Computed values

HSE06 run on stack of pseudomorphic Si on Si0.75Ge0.25(001), at interface 1 (remark: this method missed its lab check) finished: valence band offset (VBM of Si0.75Ge0.25 less that of Si) = 0.16 eV
rev-vdW-DF2 run on surface-bound CF3C(O)CC(CF)O on aluminum-terminated θ-CuAl2(001) (remark: this method missed its lab check; the surface itself rearranges; some starts fell apart, so it may be short-lived) finished: formation energy w.r.t. H2O(g) + CH4(g) + HF(g) + H2(g) = 7.44 eV
PBE0-D3(BJ) run on gaseous SiH3(StBu) finished: Si-H bond distance, center to ligand = 1.483 angstrom, Si-S bond distance, center to ligand = 2.125 angstrom, intrinsic atomic orbital (IAO) charge of the central Si atom = 0.55 e, QTAIM charge on the central Si = 2.68 e
r²SCAN run on 4H-SiC (P63mc), S on C's site, on the hexagonal site of C, net spin 1 μB at charge +1 and 0 μB at charge 0 (remark: such values missed their lab check) finished: energy released on relaxing charge state +1 from the equilibrium geometry of charge state 0 to its own = 0.51 eV, electron–phonon coupling strength (Huang–Rhys factor) in charge state +1, from the geometry of charge state 0 = 9.8, effective mode energy in charge state +1, one-dimensional +1/0 configuration coordinate = 47 meV, energy released on relaxing charge state 0 from the equilibrium geometry of charge state +1 to its own = 0.29 eV, electron–phonon coupling strength (Huang–Rhys factor) in charge state 0, from the geometry of charge state +1 = 5.1, effective mode energy in charge state 0, one-dimensional +1/0 configuration coordinate = 46 meV
r2SCAN+rVV10 run on clean TiN(100), bis(tert-butylimido)bis(dimethylamido)molybdenum adsorbed on a full inhibitor layer of bis(dimethylamino)dimethylsilane (bound by SiMe2(NMe2)2 → SiC4H12N* + C2H6N*; 1.1 per nm²), 1.78 nm² supercell (remark: not checked against measurements) finished: energy change on adsorption of the intact molecule (negative if bound) = -0.90 eV
r2SCAN+rVV10 run on clean AlN(10-10), gain peak (mostly the bend of NH bonded to Al and N) in the infrared difference spectrum (after less before, reacting groups only, field normal to the surface, 20 cm-1 line width) of the step N2H4(g) → N2H3* + H* (at two bonded surface atoms (bare Al and bare N)), cell area 1.2 nm² (remark: the product may have lower forms) finished: ν̃_harm = 1428 1/cm
harmonic transition-state theory on r2SCAN+rVV10//rev-vdW-DF2 run on reaction MoO(Cp)* → Mo(Cp)* + O* on Mo(111) (remark: the same calculation in rev-vdW-DF2 missed its lab check on barriers) finished: lg(k_fwd/s⁻¹) at 200 °C = 5.3, lg(k_fwd/s⁻¹) at 300 °C = 6.7, lg(k_fwd/s⁻¹) at 400 °C = 7.8, log10 of the reverse rate constant in s⁻¹ at 300 °C, per site at unit coverages = 4.0
transition-state theory on r2SCAN+rVV10 run on amorphous hydrogenated carbon (a-C:H) containing 36 at.% hydrogen (C96H54 model), one triplet O2 molecule, at the bottleneck of one simulation cell, centered 1.8 Å from the nearest atom of the unperturbed glass, shortest guest–host contact O···H 1.86 Å (remark: not checked against measurements; the glass is a bond-switching model; the search can miss sites where the gas takes an electron or reacts; another electronic state may be lower; a lower path may be missing; uncertain by an order of magnitude or more; a real film may be far more permeable) finished: decimal logarithm of the permeability P (mol m⁻¹ s⁻¹ Pa⁻¹) of that simulation cell in the dilute-gas limit at 200 °C = -24.2, decimal logarithm of the permeability P (mol m⁻¹ s⁻¹ Pa⁻¹) of that simulation cell in the dilute-gas limit at 400 °C = -21.4
ωB97X-D3(BJ) run on gaseous BO2, name: boron dioxide finished: vibrational zero-point energy = 0.193 eV
rev-vdW-DF2//r2SCAN+rVV10 run on non-crystalline InGaZnO4 with 6.9 surface OH groups per square nanometer, full inhibitor layer of aniline (bound by aniline + OH* → C6H6N* + H2O), grafting density 4.3 molecules/nm², 1.16 nm² simulation cell (remark: r2SCAN+rVV10 missed its lab check on layers' densities and losses; one patch of a glass that a learned potential made; sensitive to the site; the slab has a lower form) finished: mean ΔEr per molecule = -0.02 eV, ΔEr of re-attaching the weakest-held molecule = 0.18 eV
r2SCAN+rVV10 on r2SCAN geometries run on interstitial Zn in a-SiN:H with 20 at.% H, net charge 0, mean of per-cell minimum-energy sites (remark: not checked against measurements; the glass is a bond-switching model; the guest binds to a flaw of the glass in some cells) finished: incorporation energy with respect to bulk Zn = 0.74 eV, solution energy relative to a free Zn atom = -0.94 eV
LAK on r2SCAN geometries run on amorphous In-Ga-Zn-O (In:Ga:Zn = 4:2:3), O atom (bonded to 3 In and 1 Zn; 2.62 Å from the defect) at interstitial H (charge -1; as H on metal; nearest metals In at 1.8 Å, In at 2.1 Å, Zn at 2.5 Å, Ga at 2.5 Å and Zn at 3.2 Å) (remark: such values missed their lab check; a learned potential made the glass; usually not the lowest form at this charge) finished: ¹⁷O quadrupolar coupling constant C_Q = 3.56 MHz
LDA run on P42/nmc HfO2 containing 6.25 cation% Gd, 3.12 cation% Si and compensating vacancies on 1.56% of O sites, zero pressure, one Hf29Gd2SiO63 SQS (remark: not checked against measurements) finished: shortest edge length of the pseudo-cubic unit cell = 5.029 angstrom, median of the three pseudocubic lattice parameters = 5.029 angstrom, longest pseudocubic lattice constant = 5.081 angstrom
DLPNO-CCSD(T)/CBS//B3LYP-D4 plus ωB97M-V/SMD solvation run on breaking of the Si-O bond in a cluster model of SiO2, Si(OH)F2-OSiH3, by aqueous H2O2 along a pathway that preserves the latter's O-O bond, extra explicit waters: 3, etchant: 1 M, mechanism: associative (remark: this method missed its lab check) finished: ΔG of the product complex vs. separated reactants (25 °C) = 57.3 kJ/mol
LAK on r2SCAN geometries run on amorphous In-Ga-Zn-O (In:Ga:Zn = 2:1:1), O atom (bonded to 2 In, 1 Ga and 1 Zn at 1.80 to 2.53 Å), non-defective cell, melt-quench realization 4 (remark: such values missed their lab check; a learned potential made the glass) finished: ¹⁷O quadrupolar coupling constant C_Q = 4.00 MHz
PBEsol on r2SCAN+rVV10 geometries run on freestanding (101)-oriented tetragonal HfO2 (P42/nmc) thin film with a thickness of 6 cation layers, indexed on a 3.6 × 3.6 × 5.2 Å cell, 1×2 cell, bare, doped with 1 Si for Hf per 89 Å² cell, dopants in the second cation layer (remark: the same calculation in r2SCAN+rVV10 missed its lab check) finished: segregation energy relative to the film center (negative = favorable) = -0.227 eV per Si